Calculations on Ba$_2$SrMgO (No. 123) with DFT (r2SCAN) yield a formation energy of -1.13 eV/atom. Calculations on Cd$_2$CuInSe$_4$ (No. 8) with DFT-PBEsol yield a formation energy of -0.46 eV/atom. With DFT (r2SCAN), we obtain for BeSiP$_2$ (No. 122) a formation energy of -0.45 eV/atom. With r2SCAN+D3(BJ), we obtain for Rb2CaSnO4 (P2/m) a formation energy of -2.14 eV/atom. With PET-MAD-S 1.6 (machine-learned potential), we obtain for NaAlSe2 (I-42d) a formation energy of -1.23 eV/atom. With PET-OMat-S (machine-learned potential), we obtain for CdBeSSe (No. 156) a formation energy of -0.64 eV/atom. Calculations on Fr$_2$CdTe$_2$ (No. 72) with DFT-PBEsol yield a formation energy of -0.83 eV/atom. With WC, we obtain for Hf4IrAu (P4/mmm) (remark: doubtful: it includes the strain energy of another functional's geometry) a formation energy of -0.56 eV/atom. With DFT (r2SCAN), we obtain for ZnIn$_3$SbTe$_4$ (No. 1) a formation energy of -0.44 eV/atom. Calculations on CaIn$_2$O$_4$ (No. 11) with DFT-PBEsol yield a formation energy of -1.97 eV/atom. Calculations on ScCuSnS$_3$ (No. 40) with DFT (r2SCAN) (remark: doubtful: it includes the strain energy of another functional's geometry) yield a formation energy of -1.13 eV/atom. Calculations on CaPdAlGe (No. 160) with DFT (r2SCAN) yield a formation energy of -0.66 eV/atom. With r2SCAN+D3(BJ), we obtain for In$_5$AlSb$_6$ (No. 146) (remark: doubtful: it includes the strain energy of another functional's geometry) a formation energy of -0.20 eV/atom. Calculations on MgTaRh2 (P4/mmm) with DFT (LDA) yield a formation energy of -0.55 eV/atom. Calculations on V2BC (Amm2) with rev-vdW-DF2 yield a formation energy of -0.58 eV/atom. Calculations on Mg$_6$In$_2$N (No. 123) with DFT (LDA) yield a formation energy of -0.35 eV/atom. Calculations on RuSi (No. 62) with DFT (r2SCAN) yield a formation energy of -0.58 eV/atom. As measured, RuSi (phase not stated) has a formation enthalpy of -67 kJ/mol (298 K). With OFR2, we obtain for V$_2$WTa$_2$ (No. 166) (remark: doubtful: it includes the strain energy of another functional's geometry) a formation energy of 0.02 eV/atom. With DFT-PBEsol, we obtain for Mg2In2I3BrCl2 (Fmmm) a formation energy of -1.13 eV/atom. Calculations on CsRbCd$_2$Sb$_2$ (No. 99) with hybrid DFT (HSE06) (remark: doubtful: it includes the strain energy of another functional's geometry) yield a formation energy of -0.46 eV/atom. With DFT-PBEsol, we obtain for Cu2AlGaO4 (P-6m2) (2 + 2 superlattice) a formation energy of -1.77 eV/atom. Calculations on LiLuSi2O6 (R-3) with DFT (r2SCAN) yield a formation energy of -2.98 eV/atom. With optB88-vdW, we obtain for Pt$_4$AgCu$_5$ (No. 47) (remark: doubtful: it includes the strain energy of another functional's geometry) a formation energy of -0.07 eV/atom. Calculations on ZrTiTa2Si2 (P4mm) with PET-MAD-S 1.6 (machine-learned potential) yield a formation energy of -0.64 eV/atom. With rVV10, we obtain for Zr4Ta4Se3S (I4mm) a formation energy of -0.83 eV/atom. With hybrid DFT (HSE06), we obtain for HgSnAsSb (No. 24) (remark: doubtful: it includes the strain energy of another functional's geometry) a formation energy of -0.03 eV/atom. Calculations on PtAg$_3$ (No. 221) with hybrid DFT (HSE06) yield a formation energy of -0.02 eV/atom. With N12, we obtain for TiTe$_2$ (No. 60) a formation energy of -0.57 eV/atom. In the lab, TiTe2 (P-3m1) shows a formation enthalpy of -50.9 kcal/mol. Calculations on In$_2$GaAl$_3$P$_6$ (No. 157) with DFT-PBEsol yield a formation energy of -0.41 eV/atom. With DFT (r2SCAN), we obtain for GaB4As5 (Cm) a formation energy of -0.07 eV/atom. With DFT-PBEsol, we obtain for AgNiCu$_2$ (No. 25) a formation energy of 0.12 eV/atom. Calculations on CsRbLi$_2$BrCl$_3$ (No. 8) with r2SCAN+rVV10 (remark: doubtful: it includes the strain energy of another functional's geometry) yield a formation energy of -2.16 eV/atom.